Computed values

Compound & Space group & Functional & Lowest zone-center optical phonon frequency (negative if imaginary) [cm^-1] \\
\hline
Sn6Pd4La & I-42m & MACE-MPA-0 (machine-learned potential) & 43.26 \\